Relaxed structures from a DFT study of Cr on Si's site at the 30° Shockley partial in Si (Fd-3m)

They can include metastable forms and reference structures, such as a clean host or a free molecule. Learned potentials proposed many of the starting structures, and made any amorphous part.

The defect in the perfect supercell (CrSi575, charge -2, net moment 2.4 μB), relaxed in r2SCAN:
576
Lattice="20.0042 -18.8602 0 20.0042 18.8602 0 0 0 15.3993" pbc="T T T"
Si 20.004 -16.508 0
Si 22.227 -15.718 -0.001
Si 15.559 -13.367 -0.001
Si 17.781 -12.578 -0.001
Si 11.115 -10.218 0.002
Si 13.337 -9.431 0
Si 13.336 -7.073 0
Si 8.891 -6.286 0.003
Si 15.558 -6.287 -0.001
Si 8.89 -3.928 0.002
Si 15.558 -3.929 0
Si 4.445 -3.141 0.004
Si 11.113 -3.142 0.001
Si 17.78 -3.143 -0.001
Si 4.447 -0.783 0.002
Si 11.113 -0.784 0.001
Si 17.781 -0.786 0.003
Si 37.779 -0.798 -0.001
Si 6.669 0.005 0.001
Si 13.335 0.003 0.002
Si 20.003 0 -0.001
Si 6.672 2.363 -0.001
Si 13.336 2.361 0.004
Si 20.004 2.358 0.005
Si 15.565 3.129 0.016
Si 22.227 3.144 0.002
Si 28.895 3.144 0
Si 8.894 3.153 -0.001
Si 15.571 5.481 0.036
Si 22.227 5.502 0.008
Si 28.896 5.501 0.003
Si 11.12 6.311 -0.001
Si 17.785 6.287 0.011
Si 24.45 6.288 0.004
Si 31.119 6.285 0
Si 17.779 8.647 0.014
Si 24.45 8.645 0.008
Si 13.365 9.449 0.029
Si 20.006 9.428 0.013
Si 26.673 9.431 0.004
Si 13.298 11.816 0.008
Si 20.029 11.784 0.039
Si 26.673 11.789 0.007
Si 15.553 12.539 0.031
Si 22.245 12.573 0.019
Si 22.226 14.931 0.007
Si 17.763 15.702 0.002
Si 19.999 18.854 0.001
Si 18.892 -15.721 1.924
Si 18.895 -13.362 1.923
Si 25.566 -13.356 1.922
Si 14.448 -12.579 1.924
Si 21.118 -12.574 1.922
Si 14.448 -10.221 1.924
Si 21.122 -10.216 1.92
Si 27.797 -10.21 1.915
Si 10.003 -9.43 1.927
Si 16.67 -9.433 1.923
Si 23.347 -9.43 1.916
Si 10.003 -7.072 1.928
Si 16.668 -7.075 1.923
Si 23.366 -7.072 1.905
Si 30.021 -7.068 1.886
Si 12.225 -6.286 1.925
Si 18.89 -6.289 1.921
Si 25.604 -6.293 1.888
Si 5.556 -3.927 1.93
Si 12.224 -3.928 1.926
Si 18.892 -3.931 1.922
Si 25.575 -3.935 1.905
Si 32.23 -3.945 1.887
Si 27.802 -3.158 1.895
Si 34.453 -3.162 1.914
Si 7.779 -3.141 1.928
Si 14.446 -3.141 1.925
Si 21.114 -3.144 1.918
Si 1.109 -0.788 1.927
Si 7.78 -0.782 1.926
Si 14.446 -0.783 1.927
Si 21.115 -0.787 1.923
Si 27.794 -0.799 1.907
Si 34.452 -0.802 1.917
Si 3.332 0 1.927
Si 10.002 0.005 1.926
Si 16.671 -0.003 1.932
Si 23.338 -0.001 1.919
Si 30.026 -0.041 1.89
Si 36.672 -0.008 1.924
Si 30.015 2.328 1.908
Si 3.335 2.358 1.925
Si 10.003 2.363 1.925
Si 16.672 2.353 1.942
Si 23.338 2.357 1.925
Si 36.674 2.35 1.924
Si 5.558 3.147 1.924
Si 18.892 3.145 1.931
Si 25.561 3.143 1.921
Si 32.231 3.132 1.919
Si 12.225 3.153 1.928
Si 12.226 5.512 1.927
Si 18.893 5.504 1.938
Si 25.562 5.501 1.927
Si 32.23 5.492 1.923
Si 7.785 6.293 1.922
Si 21.116 6.287 1.935
Si 27.784 6.289 1.925
Si 14.46 8.639 1.948
Si 21.114 8.645 1.94
Si 27.785 8.646 1.929
Si 10.019 9.436 1.912
Si 16.678 9.425 1.947
Si 23.338 9.431 1.934
Si 16.681 11.779 1.95
Si 23.345 11.789 1.946
Si 25.566 12.575 1.936
Si 18.885 14.927 1.93
Si 21.109 15.714 1.93
Si 32.243 -6.297 1.957
Si 14.453 6.284 1.951
Si 18.9 12.57 1.954
Si 22.227 -15.717 3.85
Si 15.56 -13.365 3.849
Si 22.23 -13.359 3.848
Si 17.782 -12.577 3.848
Si 24.453 -12.572 3.847
Si 11.115 -10.219 3.85
Si 17.784 -10.219 3.847
Si 24.458 -10.214 3.843
Si 13.337 -9.433 3.849
Si 20.008 -9.432 3.844
Si 26.683 -9.429 3.841
Si 13.335 -7.074 3.849
Si 20.011 -7.075 3.838
Si 26.688 -7.071 3.834
Si 15.556 -6.288 3.847
Si 22.238 -6.29 3.829
Si 28.916 -6.29 3.824
Si 15.557 -3.93 3.849
Si 22.231 -3.932 3.838
Si 28.9 -3.934 3.831
Si 31.127 -3.163 3.825
Si 17.781 -3.146 3.848
Si 24.455 -3.148 3.83
Si 24.454 -0.79 3.838
Si 31.121 -0.803 3.836
Si 20.003 0 3.848
Si 26.678 -0.006 3.831
Si 33.343 -0.013 3.844
Si 33.341 2.347 3.846
Si 6.669 2.361 3.85
Si 26.675 2.353 3.841
Si 28.901 3.132 3.832
Si 35.563 3.137 3.849
Si 8.894 5.507 3.85
Si 28.898 5.493 3.842
Si 31.119 6.282 3.847
Si 20.004 -16.506 3.85
Si 8.894 -6.285 3.854
Si 8.891 -3.927 3.852
Si 35.556 -3.937 3.853
Si 4.442 -3.143 3.855
Si 11.113 -3.14 3.851
Si 4.444 -0.785 3.852
Si 11.113 -0.782 3.851
Si 17.782 -0.789 3.853
Si 37.783 -0.792 3.852
Si 6.667 0.003 3.851
Si 13.335 0.006 3.852
Si 13.335 2.365 3.855
Si 20.004 2.358 3.854
Si 8.892 3.149 3.851
Si 15.558 3.149 3.866
Si 22.227 3.144 3.85
Si 15.556 5.508 3.881
Si 22.228 5.501 3.857
Si 11.116 6.296 3.854
Si 17.781 6.289 3.866
Si 24.451 6.288 3.853
Si 17.78 8.646 3.875
Si 24.451 8.645 3.857
Si 11.118 8.654 3.851
Si 13.342 9.437 3.874
Si 20.003 9.432 3.868
Si 26.673 9.433 3.853
Si 13.328 11.793 3.929
Si 19.999 11.79 3.884
Si 26.677 11.79 3.858
Si 15.555 12.565 3.876
Si 22.224 12.573 3.869
Si 22.222 14.931 3.857
Si 17.775 15.71 3.856
Si 20.001 18.856 3.852
Si 18.892 -15.721 5.775
Si 18.894 -13.363 5.774
Si 25.564 -13.356 5.773
Si 14.449 -12.577 5.774
Si 21.116 -12.575 5.773
Si 14.449 -10.219 5.773
Si 21.119 -10.218 5.77
Si 27.791 -10.21 5.772
Si 10.004 -9.431 5.775
Si 16.672 -9.432 5.772
Si 23.341 -9.431 5.767
Si 10.005 -7.073 5.777
Si 16.671 -7.074 5.769
Si 23.335 -7.073 5.759
Si 30.014 -7.066 5.769
Si 12.226 -6.286 5.775
Si 18.894 -6.29 5.764
Si 25.556 -6.287 5.751
Si 5.556 -3.928 5.779
Si 12.225 -3.928 5.775
Si 18.893 -3.932 5.77
Si 25.559 -3.929 5.758
Si 32.225 -3.94 5.77
Si 34.448 -3.155 5.783
Si 7.779 -3.141 5.777
Si 14.447 -3.142 5.774
Si 21.116 -3.145 5.763
Si 27.781 -3.143 5.753
Si 1.108 -0.788 5.779
Si 7.78 -0.783 5.776
Si 14.447 -0.783 5.776
Si 21.116 -0.787 5.769
Si 27.783 -0.786 5.76
Si 34.449 -0.796 5.775
Si 3.331 -0.001 5.777
Si 10.002 0.005 5.776
Si 16.67 0 5.778
Si 23.34 -0.002 5.764
Si 30.005 0.003 5.754
Si 36.671 -0.007 5.777
Si 3.334 2.357 5.775
Si 10.003 2.364 5.777
Si 16.67 2.357 5.786
Si 23.34 2.356 5.772
Si 30.006 2.358 5.762
Si 36.674 2.351 5.775
Si 5.557 3.146 5.775
Si 18.893 3.143 5.78
Si 25.563 3.142 5.767
Si 32.23 3.138 5.77
Si 12.225 3.154 5.78
Si 12.223 5.513 5.785
Si 18.893 5.501 5.787
Si 25.563 5.5 5.774
Si 32.231 5.496 5.772
Si 7.783 6.292 5.775
Si 14.443 6.309 5.806
Si 21.116 6.287 5.783
Si 27.786 6.285 5.768
Si 21.117 8.645 5.789
Si 27.786 8.643 5.774
Si 14.432 8.675 5.824
Si 10.01 9.437 5.78
Si 16.663 9.436 5.798
Si 23.34 9.431 5.783
Si 16.637 11.792 5.825
Si 23.34 11.789 5.789
Si 18.871 12.571 5.808
Si 25.563 12.575 5.783
Si 18.883 14.928 5.787
Si 21.108 15.714 5.783
Si 32.241 -6.296 5.915
Si 20.003 -16.506 7.701
Si 22.226 -15.718 7.7
Si 15.559 -13.363 7.699
Si 22.228 -13.361 7.698
Si 17.782 -12.577 7.698
Si 24.451 -12.572 7.698
Si 11.116 -10.217 7.7
Si 17.782 -10.219 7.697
Si 24.453 -10.215 7.694
Si 13.338 -9.431 7.699
Si 20.005 -9.433 7.695
Si 26.675 -9.427 7.696
Si 13.339 -7.073 7.699
Si 19.998 -7.075 7.69
Si 26.655 -7.069 7.679
Si 8.893 -6.286 7.702
Si 15.562 -6.287 7.696
Si 22.216 -6.288 7.682
Si 28.87 -6.28 7.668
Si 8.891 -3.928 7.702
Si 15.559 -3.929 7.698
Si 22.223 -3.93 7.689
Si 28.884 -3.922 7.679
Si 35.547 -3.937 7.721
Si 4.444 -3.143 7.704
Si 11.114 -3.141 7.7
Si 17.782 -3.145 7.696
Si 24.444 -3.142 7.683
Si 31.102 -3.125 7.669
Si 4.445 -0.785 7.702
Si 11.114 -0.783 7.7
Si 17.783 -0.788 7.7
Si 24.447 -0.785 7.689
Si 31.108 -0.773 7.682
Si 37.78 -0.792 7.705
Si 6.668 0.003 7.701
Si 13.336 0.004 7.701
Si 20.005 -0.001 7.697
Si 26.669 0.003 7.684
Si 33.338 -0.005 7.698
Si 6.67 2.361 7.7
Si 13.336 2.362 7.704
Si 20.005 2.357 7.703
Si 26.671 2.36 7.692
Si 33.34 2.352 7.697
Si 15.559 3.15 7.709
Si 22.229 3.142 7.699
Si 35.562 3.139 7.7
Si 8.892 3.151 7.702
Si 28.892 3.152 7.685
Si 8.894 5.509 7.703
Si 15.556 5.509 7.723
Si 22.229 5.5 7.705
Si 28.895 5.506 7.694
Si 11.115 6.302 7.71
Si 17.781 6.29 7.711
Si 24.452 6.286 7.701
Si 31.12 6.285 7.697
Si 17.779 8.647 7.718
Si 24.452 8.644 7.706
Si 11.114 8.662 7.719
Si 20.002 9.431 7.713
Si 26.675 9.429 7.702
Si 19.997 11.788 7.726
Si 26.676 11.787 7.705
Si 22.222 12.572 7.712
Si 22.225 14.93 7.706
Si 17.769 15.71 7.712
Si 19.999 18.856 7.704
Si 13.331 9.467 7.774
Si 15.524 12.566 7.775
Si 13.279 11.828 7.969
Si 18.89 -15.721 9.625
Si 18.892 -13.363 9.624
Si 25.564 -13.355 9.624
Si 14.449 -12.575 9.624
Si 21.114 -12.576 9.623
Si 14.449 -10.217 9.624
Si 21.115 -10.218 9.62
Si 27.792 -10.204 9.624
Si 10.004 -9.431 9.626
Si 16.672 -9.431 9.623
Si 23.337 -9.431 9.618
Si 30.009 -9.399 9.638
Si 10.005 -7.073 9.627
Si 16.671 -7.073 9.623
Si 23.319 -7.073 9.607
Si 29.948 -7.037 9.606
Si 12.227 -6.286 9.625
Si 18.893 -6.289 9.62
Si 25.531 -6.283 9.597
Si 5.557 -3.929 9.628
Si 12.225 -3.928 9.625
Si 18.892 -3.931 9.621
Si 25.55 -3.926 9.608
Si 32.176 -3.888 9.608
Si 34.424 -3.157 9.64
Si 7.779 -3.142 9.627
Si 14.448 -3.142 9.623
Si 21.114 -3.145 9.617
Si 27.771 -3.136 9.604
Si 1.11 -0.789 9.628
Si 7.78 -0.783 9.626
Si 14.447 -0.784 9.625
Si 21.116 -0.787 9.621
Si 27.776 -0.779 9.609
Si 34.444 -0.799 9.626
Si 3.332 0 9.627
Si 10.002 0.004 9.625
Si 16.671 0 9.625
Si 23.338 -0.001 9.618
Si 29.993 0.025 9.599
Si 36.666 -0.008 9.629
Si 3.335 2.358 9.625
Si 10.004 2.363 9.626
Si 16.671 2.358 9.63
Si 23.339 2.357 9.624
Si 30 2.374 9.61
Si 36.672 2.351 9.626
Si 5.557 3.147 9.625
Si 18.894 3.144 9.629
Si 25.562 3.144 9.621
Si 32.229 3.143 9.621
Si 12.226 3.151 9.628
Si 12.23 5.509 9.631
Si 18.893 5.502 9.634
Si 25.563 5.501 9.626
Si 32.23 5.5 9.623
Si 7.782 6.297 9.626
Si 14.448 6.303 9.649
Si 21.117 6.287 9.631
Si 27.785 6.287 9.624
Si 21.116 8.645 9.636
Si 27.786 8.644 9.627
Si 16.667 9.433 9.639
Si 23.339 9.43 9.632
Si 23.34 11.788 9.634
Si 25.562 12.573 9.63
Si 18.889 14.924 9.633
Si 21.111 15.713 9.631
Si 14.443 8.662 9.691
Si 16.653 11.786 9.693
Si 18.878 12.568 9.651
Si 32.111 -6.205 9.98
Si 20.002 -16.51 11.55
Si 22.224 -15.72 11.55
Si 15.56 -13.361 11.549
Si 22.226 -13.363 11.548
Si 17.782 -12.575 11.549
Si 24.448 -12.574 11.547
Si 17.783 -10.218 11.548
Si 24.449 -10.217 11.544
Si 13.338 -9.431 11.55
Si 20.005 -9.432 11.546
Si 26.668 -9.426 11.544
Si 13.337 -7.073 11.55
Si 20.004 -7.074 11.546
Si 26.613 -7.069 11.527
Si 15.559 -6.287 11.548
Si 22.225 -6.287 11.543
Si 28.809 -6.284 11.51
Si 15.558 -3.929 11.549
Si 22.224 -3.93 11.543
Si 28.883 -3.921 11.522
Si 11.114 -3.142 11.55
Si 17.782 -3.145 11.547
Si 24.446 -3.143 11.539
Si 31.086 -3.065 11.511
Si 24.448 -0.786 11.543
Si 31.094 -0.733 11.53
Si 20.005 -0.001 11.548
Si 26.671 0.002 11.54
Si 33.334 0 11.546
Si 6.672 2.363 11.549
Si 26.672 2.359 11.546
Si 33.341 2.356 11.547
Si 28.895 3.144 11.546
Si 35.563 3.142 11.549
Si 8.895 3.154 11.549
Si 8.905 5.514 11.548
Si 11.126 6.317 11.546
Si 31.119 6.285 11.549
Si 11.162 8.68 11.548
Si 17.759 15.695 11.549
Si 11.115 -10.217 11.551
Si 8.893 -6.286 11.552
Si 35.547 -3.987 11.55
Si 8.891 -3.928 11.551
Si 4.445 -3.142 11.553
Si 4.446 -0.784 11.551
Si 11.114 -0.784 11.55
Si 17.782 -0.787 11.55
Si 37.779 -0.804 11.55
Si 6.669 0.004 11.55
Si 13.336 0.003 11.55
Si 13.336 2.361 11.552
Si 20.005 2.357 11.553
Si 15.561 3.142 11.557
Si 22.228 3.143 11.55
Si 15.563 5.498 11.563
Si 22.229 5.501 11.556
Si 28.895 5.501 11.55
Si 17.784 6.289 11.562
Si 24.451 6.287 11.552
Si 17.78 8.647 11.559
Si 24.451 8.644 11.556
Si 20.004 9.429 11.564
Si 26.674 9.43 11.553
Si 13.374 9.518 11.604
Si 20.01 11.786 11.565
Si 26.674 11.788 11.554
Si 15.491 12.51 11.607
Si 22.231 12.573 11.561
Si 22.227 14.931 11.555
Si 19.997 18.851 11.552
Si 32.291 -6.332 12.557
Cr 14.162 11.205 13.201
Si 30.105 -7.043 13.308
Si 32.235 -4.035 13.309
Si 30.024 -9.398 13.444
Si 34.428 -3.172 13.446
Si 18.89 -15.723 13.474
Si 18.892 -13.364 13.474
Si 25.569 -13.353 13.47
Si 14.448 -12.576 13.474
Si 21.115 -12.576 13.473
Si 14.449 -10.218 13.475
Si 21.117 -10.218 13.472
Si 27.805 -10.202 13.462
Si 10.003 -9.431 13.476
Si 16.671 -9.432 13.473
Si 23.339 -9.431 13.47
Si 10.003 -7.073 13.477
Si 16.67 -7.073 13.473
Si 23.333 -7.073 13.473
Si 12.225 -6.286 13.475
Si 18.893 -6.288 13.472
Si 25.552 -6.287 13.47
Si 5.557 -3.928 13.478
Si 12.224 -3.928 13.475
Si 18.892 -3.93 13.473
Si 25.559 -3.929 13.463
Si 7.779 -3.141 13.476
Si 14.447 -3.142 13.474
Si 21.115 -3.144 13.47
Si 27.782 -3.144 13.453
Si 1.111 -0.787 13.476
Si 7.78 -0.783 13.475
Si 14.447 -0.784 13.476
Si 21.115 -0.786 13.473
Si 27.782 -0.786 13.464
Si 34.446 -0.811 13.464
Si 3.334 0.001 13.476
Si 10.002 0.003 13.475
Si 16.671 -0.002 13.476
Si 23.338 -0.001 13.47
Si 30.003 0.007 13.472
Si 36.666 -0.014 13.471
Si 36.672 2.346 13.473
Si 3.337 2.359 13.474
Si 10.003 2.361 13.474
Si 16.672 2.355 13.482
Si 23.338 2.357 13.475
Si 30.004 2.361 13.477
Si 5.559 3.149 13.473
Si 12.224 3.148 13.476
Si 18.894 3.143 13.479
Si 25.561 3.143 13.473
Si 32.229 3.14 13.473
Si 12.219 5.507 13.475
Si 18.895 5.5 13.485
Si 25.562 5.501 13.477
Si 32.23 5.498 13.475
Si 14.458 6.237 13.511
Si 7.788 6.299 13.468
Si 21.118 6.286 13.482
Si 27.785 6.286 13.476
Si 14.45 8.573 13.487
Si 21.118 8.644 13.486
Si 27.785 8.644 13.478
Si 16.667 9.433 13.483
Si 23.34 9.43 13.482
Si 16.741 11.81 13.489
Si 23.343 11.788 13.486
Si 18.947 12.581 13.514
Si 25.564 12.574 13.48
Si 18.888 14.935 13.478
Si 21.113 15.717 13.479
Si 28.994 -6.294 15.297
Si 31.157 -3.237 15.298
Si 22.231 -13.359 15.397
Si 24.455 -12.57 15.395
Si 17.782 -10.22 15.398
Si 24.462 -10.211 15.391
Si 20.005 -9.433 15.396
Si 26.688 -9.427 15.384
Si 20.003 -7.075 15.398
Si 26.74 -7.07 15.354
Si 22.225 -6.289 15.396
Si 35.544 -3.958 15.379
Si 22.227 -3.93 15.393
Si 28.914 -3.943 15.361
Si 24.451 -3.145 15.389
Si 31.138 -0.853 15.355
Si 24.45 -0.787 15.394
Si 26.674 -0.003 15.39
Si 33.342 -0.018 15.387
Si 33.34 2.343 15.394
Si 26.673 2.356 15.397
Si 35.562 3.134 15.397
Si 8.899 5.513 15.395
Si 11.133 8.674 15.377
